DFT results

Formula & Symmetry & Case & Method & Result \\
\hline
(110)-oriented LiAsSe$_{2}$ surface & #12 & 16.2-Å-thick slab & PBEsol & mean nearest-neighbor separation 2.469 Å; film thickness (nucleus to nucleus) 13.92 Å; smallest interatomic separation 2.337 Å \\
kotulskite (palladium monotelluride) & - & (11$\bar{2}$0) facet, 4.2-Å-thick slab & MACE-MPA-0 (machine-learned potential) & E$_{surf}$ 0.33 J/m² \\